Computed values

BNbW (100) (Cmcm), 6.5 Å film | DFT (r2SCAN) | mean density of states in a window of roughly ±0.2 eV centred on EF: 0.639 states/eV per atom
AlTa₆Ti₈ (0001) (R3̄), 11.2 Å film | hybrid DFT (HSE06) | mean density of states in a window of roughly ±0.2 eV centred on EF: 0.831 states/eV per atom
GdLa₂O₃, (101̄0)-oriented film, about 9 Å thick (on the ordered crystal's own axes) | DFT (r2SCAN) | mean density of states in a window of roughly ±0.2 eV centred on EF: 0.301 states/eV per atom | near-EF spin polarization: 10.77 % | highest spin moment of any atom: 6.961 μB
MgS₄Y₈ (101) (I4/m), 7.3 Å film | DFT (LDA) | mean density of states in a window of roughly ±0.2 eV centred on EF: 0.905 states/eV per atom
La2Zn2In (P4/mbm) | DFT-PBEsol | mean density of states in a window of roughly ±0.2 eV centred on EF: 0.858 states/eV per atom
F₆RaW (112̄0) (R3̄m), 7.6 Å film | DFT-PBEsol | mean density of states in a window of roughly ±0.2 eV centred on EF: 2.045 states/eV per atom
Ti2Mo2Ru (I4/mmm), (110) surface, 4.4 Å film | r²SCAN+D3(BJ)-ATM | mean density of states in a window of roughly ±0.2 eV centred on EF: 1.131 states/eV per atom
Au₅Ba (P6/mmm) | optPBE-vdW | mean density of states in a window of roughly ±0.2 eV centred on EF: 0.382 states/eV per atom
Ni₄Pd, (110)-oriented film, about 8 Å thick ({210} on the underlying cubic axes), with Pt for the outermost Ni | HSEsol | mean density of states in a window of roughly ±0.2 eV centred on EF: 0.236 states/eV per atom | near-EF spin polarization: 8.79 % | highest spin moment of any atom: 1.362 μB
Cu₃Pd, (100)-oriented film, about 7 Å thick | DFT (LDA) | mean density of states in a window of roughly ±0.2 eV centred on EF: 0.359 states/eV per atom
MgSnZr (001) (P4/nmm), 7.8 Å film | r²SCAN+rVV10 | mean density of states in a window of roughly ±0.2 eV centred on EF: 0.710 states/eV per atom
Cu₂PuSi₂ (100) (I4/mmm), 7.9 Å film | WC (remark: not the ground state) | mean density of states in a window of roughly ±0.2 eV centred on EF: 1.756 states/eV per atom | near-EF spin polarization: 81.82 % | highest spin moment of any atom: 5.136 μB
Fe₈N, (101)-oriented film, about 8 Å thick | DFT-PBEsol | mean density of states in a window of roughly ±0.2 eV centred on EF: 0.915 states/eV per atom | near-EF spin polarization: -23.86 % | highest spin moment of any atom: 2.865 μB
Ru2PtNiAl4 (P4mm), (110) surface, 6.4 Å film | hybrid DFT (HSE06) (remark: doubtful) | mean density of states in a window of roughly ±0.2 eV centred on EF: 0.248 states/eV per atom
Fe2CoPt3, (010) film, about 11 Å thick ({110} on the underlying tetragonal axes) | hybrid DFT (HSE06) | mean density of states in a window of roughly ±0.2 eV centred on EF: 0.380 states/eV per atom | near-EF spin polarization: -39.25 % | highest spin moment of any atom: 3.596 μB
GdRhSi (110) (Pnma), 7.3 Å film | HISS | mean density of states in a window of roughly ±0.2 eV centred on EF: 0.372 states/eV per atom | near-EF spin polarization: 11.69 % | highest spin moment of any atom: 7.291 μB